DFT results

the reaction chd* → cyclo[CH2CHCHCHCHCH]* + H* on Ru(0001) precovered with 1.3 dmbd per nm², 1.59 nm² cell, chd: 1,3-cyclohexadiene, dmbd: 2,3-dimethylbutadiene by RPBE//rev-vdW-DF2 -> activation energy from the adsorbed reactant 0.15 eV
a free-standing (0001) film of 6 cation layers cut from hexagonal (P-3m1) La2O3, indexed on a 3.9 × 3.9 × 6.1 Å cell, 2×2 cell, bare, doped with 1 Al for La per 53 Å² cell, dopants in the second cation layer by PBEsol on r2SCAN+rVV10 geometries (remark: the same calculation in r2SCAN+rVV10 missed its lab check) -> segregation energy relative to the film center (negative = favorable) -0.187 eV per Al
the reaction HCHO* → CH2* + O* on Mo(110) precovered with 8.9 Cl per nm², 1.12 nm² cell by harmonic transition-state theory on optB88-vdW//rev-vdW-DF2 (remark: the same calculation in rev-vdW-DF2 missed its lab check on clean surfaces' barriers; the layer rearranges into a higher form than its reference, and a lower one may exist) -> lg(k_fwd/s⁻¹) at 200 °C 7.8, lg(k_fwd/s⁻¹) at 300 °C 8.8, lg(k_fwd/s⁻¹) at 400 °C 9.4, log10 of the reverse rate constant in s⁻¹ at 300 °C, per site at unit coverages -3.2
GaN(10-10) surface with every topmost Ga capped by one NH2 and every topmost N by one H, C atom (in C5H7O2, which has no bond to the surface; bonded to H and 2 C) of reacted acetylacetone (enol) (split into C5H7O2 (with no bond to the surface) and H (on N)), coverage 1.01 × 10¹⁴ cm⁻² by r2SCAN on r2SCAN+rVV10 geometries (remark: other products may be lower) -> initial-state Bader charge of C (no core hole) -0.09 e, Bader atomic charge q(C) in the core-hole final state, hole charge counted -1.26 e, adsorbate's uptake of Bader electrons in response to core ionisation (overstates the charge transfer) 0.11
amorphous indium gallium oxide with an atomic In:Ga ratio of 3:1, O atom (of a hydroxyl; neighbours In at 2.19 Å (which has 5 O), In at 2.21 Å (6 O); H at 0.972 Å; 0.97 Å from the defect) at interstitial H (charge +1; as a hydroxyl; nearest metals In at 2.4 Å, In at 2.6 Å, Ga at 2.8 Å, In at 2.8 Å and In at 3.0 Å), spectral broadening 1 eV, measured ZnO peak used as the energy calibration standard by r2SCAN with half a core hole (remark: not checked against measurements; a learned potential made the glass; includes a lasting rearrangement of the glass) -> cross section at the 1st of 3 maxima in the O K-edge NEXAFS spectrum 0.89 Mb, oxygen K-edge photoabsorption cross section at peak 2 of 3 1.13 Mb, O K-edge absorption cross section at the 3rd of 3 peaks 1.18 Mb
2H-WSe2 (P63/mmc) with Hf on 4.17% of the W sites (6.7×10²⁰ cm⁻³), bulk layered crystal, periodic array of neutral dopants, at the undoped r2SCAN+rVV10 lattice, no spin-orbit coupling by r2SCAN on r2SCAN+rVV10 geometries (remark: the same calculation in HSE06 missed its lab check) -> optical m* (undoped host, RBA, same hole density p) 0.869 m0, unscreened plasma energy of the undoped host in the rigid-band approximation at the same hole concentration 1.46 eV
2H-WSe2, H-O pair (H_i–O_Se), 2H polytype, at the measured lattice, charge 0, C3v symmetry, local vibrational mode: the highest of 4, mainly a stretch of O-H by r2SCAN (remark: a nearby empty level may soften the modes too much) -> harmonic frequency 3314 cm-1, harmonic vibrational frequency (72-site supercell, single k-point) 3229 cm-1, wavenumber ν̃ in the harmonic approximation for ²H on the defect's H site 2415 cm-1, ω_harm (¹⁶O→¹⁸O at defect O) 3303 cm-1
Zn/Hf co-substituted GaN in the layered hexagonal phase, kept flat, with cation-site fractions of 16.7% and 16.7%, respectively, -2% biaxial strain relative to the wurtzite phase's (0001) plane, one Ga32Zn8Hf8N48 SQS cell by r2SCAN+rVV10 -> mean Ga charge state from Bader partitioning, positive for electron loss 1.67 e, mean Zn charge state from Bader partitioning, positive for electron loss 1.09 e, mean Hf charge state from Bader partitioning, positive for electron loss 2.35 e, mean N charge state from Bader partitioning, positive for electron loss -1.68 e